Cs3AgTe (space group P63/m), -1.5% uniaxial strain along [0001], other dimensions held / r²SCAN-L / computed band gap: 0.0 eV
NbCsCl6 (space group R-3) / PBEsol / computed band gap: 2.3 eV